According to ωB97M-V//ωB97X-D3(BJ), a gas-phase oxidative-addition intermediate (reactants Pt(CH3)2 + Si2H6, product Pt(SiH3)2(CH3)2) (total spin 0, having both the existing and the new bonds) (remark: not checked against measurements) has a relative enthalpy ΔH at 298 K (isolated reactants taken as zero) of -136.0 kJ mol⁻¹.

At the PBEsol level, wurtzite AlN with 8.33% Y on the cation sublattice, the Y atoms occupying only every other basal plane (stress-free conditions, Al44Y4N48 computational cell, concerted polarization reversal of the whole cell via the layered hexagonal geometry) shows a half of the polarisation reversal 2P_s along the c-axis of 126.3 μC cm⁻².

At the LAK on r2SCAN geometries level, a Ga atom (bonded to 5 O; to 4 O without the defect; 2.82 Å from the defect) at an O vacancy holding two H (charge +2; as one H on metal and a hydroxyl; the missing O was bonded to 2 In, 1 Ga and 1 Zn; nearest metals Ga at 2.0 Å, In at 2.2 Å, Zn at 2.5 Å, In at 2.5 Å and Zn at 3.2 Å) in amorphous InGaZnO4 (remark: such values missed their lab check; a learned potential made the glass) shows a ⁷¹Ga quadrupole coupling C_Q (eQV_zz/h) of 21.4 MHz.

According to DD-PBE0 on HSE06 geometries, an O vacancy in bixbyite Y2O3 (charge +1, spin 1/2, about C1 symmetry, nucleus: Y with 5 O at 2.18 to 2.30 Å, 4.25 Å from the atom with the most spin) (remark: hardly checked against measurements for such a metal; the orbital term is left out, and may be large; the isotropic part lacks core polarization) has a ⁸⁹Y isotropic hyperfine coupling constant of -56.4 MHz and an Y-89 axial HFCC b (A∥ = a_iso + 2b) of -4.30 MHz.